DFT results

HBr adsorbed on bare anatase TiO2(101), coverage 0.86 per nm², intact; r²SCAN+rVV10 (remark: at best metastable, as a reacted form is lower in r2SCAN+rVV10); deformation energy of the surface: 0.04 eV; E_def(adsorbate): 0.00 eV; interaction energy between the deformed adsorbate and the deformed surface: -0.48 eV; E_ads,nl (nonlocal dispersion part of the adsorption energy): -0.15 eV; ΔE_ZPE on adsorption: 0.03 eV; highest harmonic vibrational frequency of the adsorbate: 2598 cm^-1
gaseous ZrCpH2, name: (cyclopentadienyl)dihydridozirconium; CCSD(T)//ωB97X-D3(BJ) (remark: not checked against measurements); first vertical ionization energy: 6.62 eV; adiabatic ionization energy: 6.31 eV; EA_v: 0.44 eV; adiabatic electron affinity E_ea: 0.68 eV; VDE (anion): 0.77 eV
N/Ru(0001) (single adatom); PBEsol (remark: the same calculation in r2SCAN+rVV10 missed its lab check on barriers); hopping barrier along the easiest diffusion direction: 0.943 eV
Al-terminated Al3Ta(110) with one Al atom in the surface plane replaced by In; rev-vdW-DF2; height of the indium atom over the uppermost atoms of the pristine surface: 0.31 angstrom; off-site relaxation distance of indium: 0.31 angstrom; closest indium–aluminum contact distance: 2.78 angstrom; closest indium–tantalum contact distance: 3.00 angstrom; Bader charge on In: -0.50 e; largest atomic displacement in the host lattice: 0.05 angstrom
HfO2 in the orthorhombic Pbcn structure with 6.25% Ni on the cation sublattice and 3.12% charge-compensating vacancies on the O sublattice, zero stress, one Hf30Ni2O62 special quasirandom structure (SQS); HSE06 on r²SCAN+rVV10 geometries (remark: not checked against measurements); total energy difference with respect to the polar Pca2_1 polymorph: 31.9 meV per formula unit
amorphous Al2O3 with 7.2 OH per nm², reaction C5H7O2* + H2 → Hacac + H* at a full inhibitor layer of acetylacetone (enol) (bound by Hacac + OH* → C5H7O2* + H2O; 3.6 per nm²), 1.11 nm² cell, gas at 10 Pa; transition-state theory on HSE06-D3(BJ)//r²SCAN+rVV10 (remark: r2SCAN+rVV10 missed its lab check on layers' densities and losses; one patch of a glass that a learned potential made; the slab has a lower form); Arrhenius activation energy for reaction from the adsorbed state (250 °C): 1.78 eV; log10[k(250 °C)/s⁻¹] for the adsorbed precursor state reacting: -6.0; log10 of the reverse rate constant in s⁻¹ at 250 °C: 12.7; log10 of the fraction of impinging molecules that react at 250 °C: -19.1
C2H5* -> C2H4* + H* on PtSi(011) with Si termination, in the b < a < c setting; rev-vdW-DF2 (remark: not checked against measurements); surface reaction energy ΔE, each adsorbate in its own cell: -0.13 eV
rutile SnO2 (space group P4_2/mnm, tetragonal), complex formed by the oxygen vacancy and oxygen-site chlorine, lowest-energy state along the hop path; PBEsol (remark: a rival form or path lies close; not checked against measurements); relaxation volume in charge state +3 with the Fermi level at the valence band maximum: 11.0 Å³; trace of the relaxation volume tensor for q = +3, E_F at the CBM: 36.8 Å³
Mo (space group Im-3m, cubic), pair of Ti atoms, each substituting for Mo,, supercell, N_sites = 108; r2SCAN (remark: this method missed its lab check on indium's pairs in Cu and Ag); E_bind for the most energetically favourable geometry found (positive if bound): -0.029 eV
ScSi (space group Cmcm), interstitial Sc; PBEsol + dilute-defect thermodynamics (remark: not checked against measurements); E_f,eff (low T, stoichiometric composition): 5.48 eV
amorphous SiO2 with 4.1 OH per nm², reaction Mo(cht)(CO)3 → Mo(cht)(CO)2* + CO (Mo(cht)(CO)3 = tricarbonyl(cycloheptatriene)molybdenum) at a full inhibitor layer of trimethoxy(propyl)silane (bound by Si(nPr)(OMe)3 + H* → SiC5H13O2* + CH4O; 2.8 per nm²), less one molecule per cell,, 1.45 nm² cell; rev-vdW-DF2//r²SCAN+rVV10 (remark: not checked against measurements; from a constrained structure, not a true saddle; one patch of a glass that a learned potential made; the slab has a lower form); E_TS relative to the separated reactants: 0.71 eV; E_TS − E_IS, with the adsorbed state as initial state (IS): 1.58 eV; inhibitor-induced shift in transition-state energy (inhibited minus uninhibited surface, each at its best site): -0.12 eV
disordered RuO2 layer on Ru(0001), with 3.8 OH per nm² (a model of ruthenium's native oxide), reaction O-H* + TiCl4 → O-TiCl3* + HCl, 1.57 nm² cell; optB88-vdW//r²SCAN+rVV10 (remark: r2SCAN+rVV10 missed its lab check on barriers; a structure isn't fully relaxed; its electronic state is in doubt; one patch of a glass that a learned potential made; other bonds change too); E_TS relative to the separated reactants: -0.86 eV
GaAs (space group F-43m), ordered alloy with Ge on 1 of 8 Ga sites, neutral Ga7GeAs8 cell of symmetry F-43m, in tension along [111], other stresses relaxed; r2SCAN; strain perpendicular to both the pulling direction and [1-10] at 1% axial extension: -0.3 %; strain perpendicular to both the pulling direction and [1-10] at 2.5% axial extension: -0.6 %; strain perpendicular to both the pulling direction and [1-10] at 5% axial extension: -1.1 %; strain perpendicular to both the pulling direction and [1-10] at 7.5% axial extension: -1.5 %; strain perpendicular to both the pulling direction and [1-10] at 10% axial extension: -1.8 %; strain perpendicular to both the pulling direction and [1-10] at 12.5% axial extension: -2.0 %
[HfF6]2- in aqueous media, octahedral structure, 2S + 1 = 1; ωB97M-V/SMD//B3LYP-D4 with no outer waters; IAO net charge q(Hf): 1.85 e; average IAO charge per F ligand: -0.64 e
β-Si3N4(0001) surface terminated with 6.0 NH2 and 6.0 NH per nm², band of the Si-N stretch of NH2 bonded to Si (mixed with the motion of the slab's own bonds; rock of NH2 bonded to Si; one mode per cell) at the reacting site after the step N-MoF5* + N2H4 → N-MoF4(NHNH2)* + HF (earlier: MoF6 binds at N-H and loses F as HF; one surface proton had also moved), 1.5 nm² surface cell; PBEsol (remark: the product may have lower forms); mean bond distance of the stretching bonds: 1.710 angstrom
Mn substituting for Mo at the (112)[1-10] symmetric tilt grain boundary in C11b MoSi2, 4.89 solute atoms per nm²; LDA + Landauer transport (remark: the same calculation in r2SCAN missed its lab check on pure metals' clean boundaries; the functionals differ widely on the added resistance; what a magnetic solute adds depends strongly on the functional; the functionals differ on the solute's moment; may not be converged; sensitive to the cell, as the crystal has few channels; its magnetic state is unsure); spin-up resistance-area product: 53.5 fΩ m²; specific resistance, ↓ spin channel only: 53.5 fΩ m²
isolated system of one neutral sodium atom and one neutral tin atom, lowest electronic state found, classical scattering, repulsive part of the potential, vs. center-of-mass energy; scalar-relativistic LDA (remark: not checked against measurements); cross section for momentum transfer at an energy of 100 eV: 3.57 Å²; cross section for momentum transfer at an energy of 300 eV: 2.16 Å²; cross section for momentum transfer at an energy of 1000 eV: 1.05 Å²; cross section for momentum transfer at an energy of 3000 eV: 0.500 Å²
formation of [Bi(OH)4]⁻ from [Bi(OH)3] and H2O in aqueous solution with release of H⁺; ωB97M-V/C-PCM//B3LYP-D4 with no outer waters and a literature proton hydration energy (remark: the same calculation in ωB97M-V/SMD missed its lab check); pKa value at 25 °C: 14.9
O-vacancy defect with NH added, near the a-HfO2/a-In2O3 heterointerface, 5.4 Å into the a-HfO2 from interface 1; TASK (remark: one site in one model; a metastable level in HSE06; the passivant doesn't stay bonded at the defect; includes a wider rearrangement of the stack; the same calculation in HSE06 missed its lab check); (+4/+3) charge transition level above the a-In2O3 VBM: 1.12 eV
gaseous ZrMeCl, name: chloro(methyl)zirconium; ωB97M-V//ωB97X-D3(BJ) (remark: not checked against measurements; a ground state's spin is unsure; not a one-electron transition, so may not be a spectrum's first strong band); first vertical ionization energy: 6.83 eV
amorphous Al2O3 on an amorphous In3GaZn2O8 substrate, O atom (bonded to 1 Ga at 1.81 Å, 1 Zn at 1.87 Å and 1 In at 2.15 Å; 4.9 Å from the defect's centre; 1.8 Å into the amorphous In3GaZn2O8 from the interface) at an O vacancy (charge 0; 0.1 Å into the amorphous In3GaZn2O8 from the interface) in a stack; PBEsol ΔSCF on HSE06 geometries (remark: atoms' shifts narrowly missed their lab check; one small model of the interface; not converged with the cell's size); O 1s chemical shift from the average binding energy in the bulk-like region of the amorphous In3GaZn2O8 in the absence of the defect: -0.65 eV; initial-state contribution to the O 1s core-level shift relative to the mean line position inside defect-free amorphous In3GaZn2O8: -1.00 eV; final-state contribution to the O 1s core-level shift relative to the mean line inside defect-free amorphous In3GaZn2O8: 0.35 eV
Se-substituted ZnO (P63mc, O-site dopant fraction 6.25%, dopant concentration 2.6×10²¹ cm⁻³), periodically repeated neutral dopants, lattice constants fixed at the undoped r2SCAN values, no SOC; LAK on r²SCAN geometries (remark: not checked against measurements; the valence band edge is ill-defined); shift of the lowest VBM sublevel (doped − undoped): -0.095 eV; spectral weight of the lowest VBM-derived level: 52 %; doping shift ΔE_v of the second-lowest-energy component of the split VB edge: 0.637 eV; spectral weight of the second-lowest VBM-derived level: 31 %
Rh (space group Fm-3m, cubic), [110] tensile deformation with full transverse and shear relaxation; PBEsol; tensile stress (true) at 11.2% extension: 22.2 GPa; tensile stress (true) at 12.5% extension: 21.3 GPa
bixbyite In2O3 (space group Ia-3), interstitial Fe, charge +2, 4 unpaired electrons, no free-carrier scattering, 1e20 defects/cm³; r²SCAN + T-matrix and Boltzmann transport (remark: this method missed its lab check on dopants that give free carriers; the defect's scattering is probably a little low; leaves out scattering by the defect's spin or reorientation; rough, as an atom is too loosely held to be harmonic); mode-averaged phonon-defect scattering rate at 0.5 THz with only the interatomic force constants (IFCs) perturbed: 0.36 ns⁻¹; mode-averaged phonon-defect scattering rate at 1 THz with only the interatomic force constants (IFCs) perturbed: 32 ns⁻¹; mode-averaged phonon-defect scattering rate at 1.5 THz with only the interatomic force constants (IFCs) perturbed: 75 ns⁻¹; mode-averaged phonon-defect scattering rate at 2 THz with only the interatomic force constants (IFCs) perturbed: 170 ns⁻¹; mode-averaged phonon-defect scattering rate at 3 THz with only the interatomic force constants (IFCs) perturbed: 110 ns⁻¹; mode-averaged phonon-defect scattering rate at 4 THz with only the interatomic force constants (IFCs) perturbed: 90 ns⁻¹
aqueous [TiF(OH)(H2O)4]²⁺ ion, octahedral structure, 2S + 1 = 1; ωB97M-V/SMD//B3LYP-D4 with 12 explicit outer waters (remark: a structure keeps a stray imaginary mode); net IAO charge on the outer-sphere waters: 0.84 e
free-standing ZrO2 slab (parent phase: polar orthorhombic Pca21, orientation: (110), cation layers: 7), bulk polarization along c, pristine surfaces; r²SCAN on r²SCAN+rVV10 geometries (remark: not checked against measurements); surface formation energy (mean of both faces): 1.72 J/m2; energy with respect to the bulk monoclinic (P21/c) phase: 620.8 meV per cation; bulk energy of the parent phase with respect to monoclinic P21/c bulk: 50.0 meV per cation; absolute vacuum-level difference between the two surfaces: 0.16 eV
ZrHfO4 (space group Pc, monoclinic), hafnium-site lanthanum, ordered alloy, lowest-energy configuration for each charge state; HSE06 (remark: not checked against measurements); lowest eigenvalue of the elastic dipole tensor in charge state -1, with the Fermi level at the VBM (positive for lattice expansion): 15.1 eV; middle principal elastic dipole moment at charge -1, Fermi level at VBM (sign convention: positive expands the crystal): 19.1 eV; elastic dipole tensor, max. principal value (q = -1, E_F at VBM, > 0 for expansion): 25.2 eV
amorphous oxide with a metal composition of In:Ga:Zn = 1:1:2, In atom (bonded to 5 O; 2.65 Å from the defect) at interstitial H (charge +1; as a hydroxyl; nearest metals Zn at 2.3 Å, In at 2.6 Å, In at 2.8 Å, Ga at 2.8 Å and Zn at 3.3 Å); r2SCAN (remark: not checked against measurements; a learned potential made the glass; without the cell's charged background, about 0.2 eV higher per unit of positive charge; with the core hole its sign may differ); initial-state In 1s binding energy relative to the average for indium in the defect-free film: -0.08 eV; initial-state ΔBE(In 1s) vs. the same atom without the defect: 0.14 eV
Cu (space group Fm-3m, cubic), hop of a single Rh impurity into an adjacent Cu vacancy, jump distance 2.53 Å, fractional displacement (0, 0.5, 0.5); LAK + a wind-force scattering model (remark: the same calculation in r2SCAN missed its lab check); electron-wind parameter K = ρZ_wind for I ∥ jump vector, counted negative when the wind drives the atom along the electron flow: -342 μΩ cm
CoSi2 (space group Fm-3m), free-standing 3.07 nm thick (111) film, 30 atomic layers, both faces Si-terminated and cut 0.77 Å above the next Co layer, with 8.2 F atoms/nm² adsorbed in an ordered layer on the top face, 300 K, current along [1-21]; RPBE on rescaled r²SCAN geometries (remark: not checked against measurements); ballistic conductance per unit width: 27.3 G₀/nm; G_ballistic/A: 0.681 ×10¹⁵ S/m²; ballistic conductance per area normalized to the bulk value: 0.854; ratio of electrical conductivity to that of the bulk for a common constant relaxation time: 0.704; ballistic conductance ratio G/G_clean (same crystallographic direction): 0.922
wurtzite GaN with Zn on 4.17% of the cation sites and Hf on 4.17% of the cation sites, stress-free, one quasi-random Ga44Zn2Hf2N48 cell, uniform polarization reversal through the layered hexagonal structure; r2SCAN (remark: the same calculation in r2SCAN+rVV10 missed its lab check; real films switch at far lower fields); intrinsic E_c from the steepest slope of the path (forward): 35.1 MV/cm; intrinsic coercive field from the maximum slope of the switching path, backward: 34.3 MV/cm
AlN (space group P63mc), recoiling N atom, wurtzite structure, bonded to 4 Al, 192-atom cell at 0 K, kicked along [0.11 0.08 -0.19 -1], 10° from pointing at a bonded neighbour, on a line that passes 0.3 Å from the Al atom 1.9 Å ahead, one trajectory after a recoil of 51.4 eV; r2SCAN (remark: not checked against measurements); excess potential energy ΔE_pot over the pristine lattice at the trajectory's highest-energy snapshot: 37.26 eV